Simulation summary

F4 Mg1 Mn1 [Cmmm]
functional: r²SCAN+U
ΔEf: -3.39 eV atom⁻¹

Ge2 Mg1 Mn1 O6 [R3], temperature: 300
functional: Boltzmann equation in r²SCAN+U
remark: without scattering by spins
average lattice thermal conductivity at 300 K from the Boltzmann transport equation with r2SCAN+U: 12.07 W/(m·K)
lattice thermal conductivity along the least conductive direction at 300 K (r2SCAN+U): 9.50 W/(m·K)
ratio of κph along the most conductive direction to that along the least conductive (300 K, Boltzmann equation, r²SCAN+U): 1.41

O11 V2 W2 [P-1]
functional: DFT-r2SCAN
average volume per atom: 13.0 Å³ per atom

Li5 O5 Sb1 [C2/m]
functional: G0W0 with spin-orbit coupling
calculated bandgap energy: 6.07 eV

Ge1 Sb2 Te1 [R3m]
functional: DFT-r2SCAN
average volume per atom: 31.8 Å³ per atom

Ge1 Li1 [I41/amd]
functional: r²SCAN, from the optical spectrum
intraband plasma frequency: 6.75 eV

Bi6 Cd1 [R-3]
functional: r²SCAN+rVV10
magnetic moment: 0.00 Bohr magnetons per atom

Ag2 Cs2 Cu2 Ta1 Te8 V1 [P1]
functional: DD-r²SCANH with spin-orbit coupling
calculated bandgap energy: 1.57 eV

As1 Fe4 Te3 [P-43m], double counting: fixed, bands: r2scan, kelvin: 600
functional: r²SCAN+DMFT at 600 K with a fixed double counting
relative change in ρ at one-tenth of the assumed scattering rate: 3 %
DMFT-calculated S²/ρ in the PM phase at 600 K: 0.2 μW/(cm K²)
paramagnetic DMFT electronic thermal conductivity at 600 K: 4.6 W/(m·K)

Be1 Mg1 S2 [P41212]
functional: DD-r²SCANH
lowest direct band-to-band transition energy minus band gap in DD-r2SCANH: 0.09 eV

Cu2 Hf1 Zr1 [P4mm], (102)-oriented surface
functional: DFT-r2SCAN
surface energy: 1.88 J/m²

P2 Rh5 Tb2 [P4/mmm]
functional: DFT-r2SCAN
width of the energy window where the principal components of Re ε differ in sign: 0.00 eV
chroma √(a*² + b*²): 4
CIELAB lightness: 81
CIE a*: 1
b*: 3
smallest principal value of ħω_p: 3.51 eV